[r2SCAN meta-GGA] SmHfF7 in P21: cell volume per atom = 16 A^3/atom
[r2SCAN meta-GGA] Cd₂HgY (010) in Cmcm: surface energy per unit area = 0.7 J/m^2
[r²SCAN+U+rVV10] Al2TeO6 in P42/mnm: density = 5.36 g cm⁻³, energy relative to the most stable decomposition products = -130 meV/atom
[r²SCAN+rVV10] Ga₃Ho in P6₃/mmc (remark: 4f levels left out): theoretical E_gap = 0.0 eV
[r2SCAN meta-GGA] Au₃CaGa₃ in P2₁/m, Brᵢ defect (remark: with one Ga atom pushed out of its site, with the framework broken): binding energy for single-Br insertion = 0.30 eV
[r²SCAN+rVV10] AgI₂Li in P3m1: density = 4.57 g cm⁻³, energy relative to the most stable decomposition products = 13 meV/atom, cohesive energy Ec = 2.71 eV/atom
[r²SCAN+rVV10] K₂SnSrTe₄ in P2₁2₁2: total magnetic moment per atom = 0.0 Bohr magnetons per atom
[r2SCAN meta-GGA] AlCo₁₄ in P4₂/mnm, Nᵢ defect: binding energy for single-N insertion = -0.99 eV, volume occupied by a single inserted N atom = 7.1 Å³, change in total magnetic moment of the cell on adding one N atom = -0.92 μ_B
[r2SCAN meta-GGA] BaMg6O(PO4)4 in R-3m, (10-14) surface (remark: perhaps lowered by a distortion): surface energy per unit area = 0.8 J/m^2
[r²SCAN+rVV10] AgCu₂PTe₄ (103) in I-42m (remark: perhaps lowered by a distortion): surface energy per unit area = 0.5 J/m^2
[r²SCAN+U] GaV2O6 in Cm: theoretical minimum direct band gap = 0.67 eV
[r2SCAN meta-GGA] O₈SnZr₃ in P-43m, neutral V_O defect: vacancy-induced change in total magnetic moment = 0.00 μ_B
[r²SCAN+U] Co₈Nb₈O₄₈SnSr₁₅ (100) in C2, treated as non-magnetic (remark: may be polar): surface energy per unit area = 1.6 J/m^2
[r²SCAN+rVV10] Ca2AgZn3 in Cm, (31-2) surface: surface energy per unit area = 1.0 J/m^2
[r2SCAN meta-GGA] Ca₃P₄Pd₂Zn₂ in P-3m1: total magnetic moment per atom = 0.0 Bohr magnetons per atom
[r²SCAN+U] Mo₂O₁₁V₂ in P2₁/m: total magnetic moment per atom = 0.0 Bohr magnetons per atom